Computed values

α-cristobalite SiO2(101) with 4.9 F atoms per nm², ligand transfer F* + CF3COOH → CF3COO* + HF, which hands CF3COO to a top Si atom (originally bonded to 3 O and 1 F), in-plane supercell area: 1.63 nm2 by r²SCAN+rVV10 (remark: not checked against measurements) => adsorption energy before reaction (negative if bound) -0.53 eV, overall reaction energy, separated reactants to separated products 0.56 eV, energy of reaction from the isolated reactants to the adsorbed products, without desorption 0.60 eV, energy of the desorbed gaseous product relative to its adsorbed state -0.04 eV
β-Si3N4(0001) slab with 6.0 NH2 and 6.0 NH surface sites per nm², reaction N-Zr(C5H5)(NMe2)2* + N2H4 → N-Zr(C5H5)(NMe2)(NHNH2)* + HNMe2 (co-reactant's ligand exchange; following N-H* + ZrCp(NMe2)3 → N-Zr(C5H5)(NMe2)2* + HNMe2; the grafted Zr is bonded to one NH of the surface), computational cell spanning 1.50 nm^2 by HSE06-D3(BJ)//r²SCAN+rVV10 (remark: not checked against measurements) => reactant adsorption energy (negative if bound) -0.50 eV, overall reaction energy ΔE (isolated reactants → isolated products) 0.04 eV, reaction energy ΔE at the best site sampled, with reactants and products at infinite separation -0.45 eV, E(adsorbed products before desorption) − E(separated reactants) 0.00 eV, energy change on desorption of the product molecule (adsorbed → gas) 0.04 eV
Ge(111), with one H on each top Ge atom, reaction Ge-H* + Si2Cl6 → Ge-Si(SiCl3)Cl2* + HCl (ligand exchange on a hydrogen-ended surface; SiCl3 = trichlorosilyl), 1.25 nm² cell by RPBE//r²SCAN+rVV10 (remark: not checked against measurements) => adsorption energy before reaction (negative if bound) 0.37 eV, reaction energy ΔE, separated reactants → separated products 1.06 eV, energy of reaction from isolated reactants to adsorbed products, before any product desorbs 1.10 eV, energy needed to release the adsorbed product into the gas phase -0.04 eV
otherwise H-covered Si(001) with a (2×1) reconstruction, reaction PH2C(CH3)3(g) → PH2* + C(CH3)3* (dissociative adsorption) at neighbouring atoms of two dimers in one row (bare Si and bare Si), 2.36 nm² simulation cell by r²SCAN+rVV10 (remark: not checked against measurements) => adsorption energy before reaction (negative if bound) -1.57 eV, energy of the product relative to the separated reactants -2.77 eV